Simulation summary

1. cubic Hf$_{4}$BN$_{3}$ (space group #221): the Boltzmann equation for a metal (r2SCAN, scaled by Ziman's formula, with PBEsol's spin-orbit correction) Ziman resistivity ρ$_{e}$-ph at T = 77 K (r²SCAN plus SOC correction, if any) 2.88 micro-ohm cm